Calculations on Si diffusion along the coherent interface of Rh(111) with Ru(0001) (matched at 1:1 surface cells, rotated by 0°, Ru strained by -0.6% and -0.6%) with DFT (PBEsol) (remark: the same calculation in r2SCAN missed its lab check; an idealized interface) yield an energy penalty for substitutional occupancy by Si relative to its most stable state there of 0.00 eV and a relative energy of the substitutional Si–vacancy pair on Rh sites, referenced to the most stable Si state there of 1.85 eV.